{"formula": "inverse spinel NiFe₂O₄", "sg": "#74", "xc": "HSE", "computed E_g^dir [eV]": 3.11}
{"formula": "Tl₂Y₂Te₃Se", "sg": "#156", "xc": "HSE", "computed E_g^dir [eV]": 2.31, "computed electronic band gap E_g with SOC included [eV]": 0.98, "computed minimum direct band gap with spin-orbit coupling [eV]": 2.11}